{"compound": "Mo2RhPd", "space_group": "P4/mmm", "method": "r2SCAN", "R(450 nm) [%]": 66, "R(550 nm) [%]": 66, "R(633 nm) [%]": 67, "R(650 nm) [%]": 67}